{"compound": "N on O's site near the interface of amorphous HfO2 on amorphous In2O3", "system": "2.3 Å into the amorphous In2O3 from interface 1", "method": "r²SCAN", "remark": "one site in one model; a metastable level in HSE06; the glass itself may hold the carrier; includes a wider rearrangement of the stack; an unsure charge correction; its depth differs with its charge; the same calculation in HSE06 missed its lab check", "transition level above valence band of amorphous In2O3 (+7/+6) [eV]": 0.34}